At the r2SCAN level, the neutral S vacancy (VS) in AsS₅Sc₆ [C2/m] (4h site at (0, 0.17, 0.5), S-rich conditions) shows a formation energy before relaxation of 4.40 eV and a total magnetic moment change ΔM of 0.0 Bohr magnetons.

According to r2SCAN, a neutral Al vacancy in Al8SbAs7 [F-43m] (site 16e at 0.13 0.13 0.13, Al-rich) has a formation energy before relaxation of 4.29 eV.